DFT results

Crystal & Space group & Functional & Remark & Energy of mixing from V5S8 and Ta5S8 in the C2/m structure [meV/atom] \\
\hline
Ta₃V₂S₈ & C2/m & AM05 & doubtful: it includes the strain energy of another functional's geometry & 11.72 \\